{"formula": "CsO4PbTa", "sg": "#11", "xc": "r2SCAN+rVV10", "CBM effective mass [m_e]": 0.65}
{"formula": "Br6CsNp", "sg": "#15", "xc": "r2SCAN+rVV10", "V/N [Å³ per atom]": 35.5}
{"formula": "Pd6CuIn", "sg": "P4/mmm", "xc": "DFT (r2SCAN)", "mean Bader charge on palladium atoms [e]": -0.20, "mean Bader charge on copper atoms [e]": 0.31, "mean Bader charge on indium atoms [e]": 0.87}
{"formula": "IrTaV2", "sg": "#131", "xc": "DFT (r2SCAN)", "mean Ta Bader volume [Å³]": 14.1, "mean V Bader volume [Å³]": 11.0, "mean Ir Bader volume [Å³]": 23.1}
{"formula": "Au3GeLa", "sg": "#8", "xc": "DFT (r2SCAN)", "absolute value of eQV_zz/h at the germanium nucleus [MHz]": 10.2, "highest Ge NQR frequency [MHz]": 1.66}
{"formula": "Br6Li2Sn", "sg": "#148", "xc": "r2SCAN+rVV10 shifted to the HSE06 gap", "ordinary-ray index of refraction at a wavelength of 589 nm": 2.06, "n (E ∥ c, λ = 589 nm)": 2.04}
{"formula": "AgCl5Cs2Ge", "sg": "#36", "xc": "r2SCAN+rVV10", "per-atom electron population of the occupied Ge(4p) states": 1.5, "per-atom electron population of the occupied Cl(3p) states": 5.6, "occupied Cl 3p band center relative to the valence band maximum [eV]": -2.60}
{"formula": "GeK2S4U", "sg": "#10", "xc": "r2SCAN+rVV10", "effective mass of electrons along the crystallographic b axis [m_e]": 3.5, "conduction-band effective mass along c [m_e]": 7.0}
{"formula": "B12MgSi2", "sg": "#62", "xc": "DFT (r2SCAN)", "modulus of rigidity [GPa]": 150, "Young's modulus (Y) [GPa]": 348, "lateral contraction ratio ν": 0.16, "D_calc [g/cm^3]": 2.48, "bulk modulus of elasticity [GPa]": 172, "A_U": 0.18}
{"formula": "bismuth zinc titanate", "sg": "#38", "xc": "r2SCAN + SOC", "spin splitting ΔE_VB [meV]": 22, "CB spin splitting [meV]": 34, "spin-splitting strength α in the conduction band [eV Å]": 0.48}
{"formula": "YAg5Zn2", "sg": "Immm", "xc": "DFT (r2SCAN)", "Drude plasma frequency [eV]": 5.43, "Fermi-surface rms average of v_F [×10⁵ m/s]": 7.51, "bulk resistivity × electron mean free path [×10⁻¹⁶ Ω m²]": 13.5, "smallest principal plasma frequency [eV]": 5.07, "Drude plasma energy (maximum over directions) [eV]": 5.83, "resistivity scaling figure of merit ρλ for the best axis [×10⁻¹⁶ Ω m²]": 12.5}
{"formula": "Ga2IrZr6", "sg": "#189", "xc": "DFT (r2SCAN)", "ρλ along the worst axis [×10⁻¹⁶ Ω m²]": 19.6}
{"formula": "In3Sc5", "sg": "#65", "xc": "DFT (r2SCAN)", "V/N [Å³ per atom]": 23.0}
{"formula": "Nb2Se", "sg": "#129", "xc": "r2SCAN+rVV10", "unscreened Drude plasma frequency ħω_p [eV]": 2.97, "smallest principal value of unscreened ħω_p [eV]": 2.05, "lowest-energy plasmon [eV]": 21.50, "solar absorptance at zero transmittance [%]": 44, "visible transmittance T_vis at a film thickness of 10 nm [%]": 27, "energy width ΔE of the hyperbolic window [eV]": 0.00}
{"formula": "AlCrO6Rh", "sg": "#102", "xc": "DFT (r2SCAN)", "mean Bader charge on aluminum atoms [e]": 2.59, "mean Bader charge on chromium atoms [e]": 2.14, "mean Bader charge on rhodium atoms [e]": 1.78, "mean Bader charge on oxygen atoms [e]": -1.09}
{"formula": "CsCl-type RhY", "xc": "DFT (r2SCAN)", "remark": "metallic, and in good metals electrons carry most of the heat", "electronic part of the thermal conductivity at room temperature derived from the electrical resistivity via the W–F law [W/m·K]": 120, "B/G": 3.23, "longitudinal speed of sound [km s⁻¹]": 4.55, "S-wave velocity V_S [km s⁻¹]": 2.13, "Debye sound velocity v_D [km s⁻¹]": 2.40, "Debye temperature θ_D [K]": 263, "theoretical minimum κ_L [W/m·K]": 0.67}